First-principles data

Sc2PdPtZn (Cm) | HSE06 | calculated band gap: 0.0 eV
Ag2Ga2SeSTe2 (C2) | PBEsol | calculated band gap: 0.5 eV
WRu2Cu (P4/mmm) | HSE06 | calculated band gap: 0.0 eV
CsAu2PSe4 (I222), at 1.5 GPa | HISS | calculated band gap: 2.3 eV
TaNiGa (F-43m) | HSE06 | calculated band gap: 0.5 eV
Lu<sub>2</sub>N (R-3m, #166), keeping the Sc<sub>2</sub>N lattice | LDA (VWN) | calculated band gap: 0.0 eV
Al<sub>4</sub>CuRu (P4/mcc, #124) | r²SCAN (remark: doubtful) | calculated band gap: 0.0 eV
AgBr<sub>2</sub>K<sub>3</sub> (I4/mmm, #139) | HSE06 | calculated band gap: 2.0 eV
N<sub>2</sub>NbZr (Pmma, #51) | HISS | calculated band gap: 0.0 eV
Ru<sub>2</sub>SiZr (Fm-3m, #225), -2% strain applied along the [001] axis | LC-ωPBE | calculated band gap: 4.9 eV
Hg<sub>3</sub>SeTe<sub>2</sub> (I-4m2, #119), -2.25% strain applied along the [100] axis | HSE06 | calculated band gap: 0.0 eV
MoTa<sub>2</sub>W (F-43m, #216) | HSE06 | calculated band gap: 0.0 eV
O<sub>2</sub>RbSc (I-42d, #122), keeping the RbAlO<sub>2</sub> lattice | HSEsol | calculated band gap: 5.9 eV
AlNbO<sub>6</sub>Pb<sub>2</sub> (Fm-3m, #225) | SOGGA | calculated band gap: 2.5 eV
ZrCuSn (P63mc), +1% biaxial strain in the (0001) plane | HSE06 | calculated band gap: 0.0 eV
VS2 (R-3m), -0.8% biaxial strain in the (0001) plane | PBEsol+DMFT | calculated band gap: 0.0 eV
Br<sub>3</sub>I<sub>5</sub>V<sub>4</sub> (Cm, #8) | GW (G0W0 from r2SCAN) (remark: not the ground state) | calculated band gap: 3.3 eV
Ga<sub>2</sub>Se<sub>3</sub> (Imm2, #44), keeping the Ga<sub>2</sub>S<sub>3</sub> lattice | mTASK | calculated band gap: 2.1 eV; vs measured: unstrained Ga2Se3 (phase not stated): band gap = 1.98 eV
F<sub>6</sub>GeMg (Fm-3m, #225), keeping the MgTiF<sub>6</sub> lattice | RS-DDH+SOC | calculated band gap: 11.8 eV
Al<sub>4</sub>As<sub>7</sub>In<sub>4</sub>N (R3m, #160), at 1 GPa | GAM | calculated band gap: 0.0 eV
Ge<sub>2</sub>S<sub>3</sub> (R-3, #148), +1% strain applied along the [0001] axis | r²SCAN | calculated band gap: 0.5 eV
Be<sub>2</sub>OTe (Cmmm, #65) | SOGGA11-X | calculated band gap: 2.5 eV
Cd<sub>4</sub>Se<sub>5</sub>Sn (I4/mmm, #139), keeping the Cd<sub>4</sub>SnS<sub>5</sub> lattice | HISS | calculated band gap: 0.0 eV
KScTe<sub>2</sub> (P-3m1, #164) | HSE06 | calculated band gap: 1.7 eV
CaGa<sub>2</sub>Rh<sub>3</sub> (P6/mmm, #191), keeping the LaRh<sub>3</sub>Ga<sub>2</sub> lattice | HSE06 | calculated band gap: 0.0 eV
MgS<sub>2</sub>Te<sub>2</sub>Zn<sub>3</sub> (C2, #5), [100] axis strained by +1.6%, remaining dimensions unchanged | WC | calculated band gap: 1.4 eV
Ra2SrCaBr8 (C2/m), +2% uniaxial strain along [010] | HISS | calculated band gap: 5.6 eV
C<sub>3</sub>Hf<sub>2</sub>Mo (C2/m, #12) | r2SCAN+SOC | calculated band gap: 0.0 eV
Sc2AlSi2 (Immm) | r2SCAN+SOC | calculated band gap: 0.0 eV
Al<sub>3</sub>PdZr<sub>2</sub> (R-3m, #166), [1-100] axis strained by +3%, remaining dimensions unchanged | HSE06 | calculated band gap: 0.0 eV
Al<sub>2</sub>As<sub>2</sub>GaP (P3m1, #156), +1.2% isotropic strain within the (0001) plane | ωB97X | calculated band gap: 6.4 eV
Ti<sub>2</sub>VW (Fm-3m, #225) | HSE06 | calculated band gap: 0.0 eV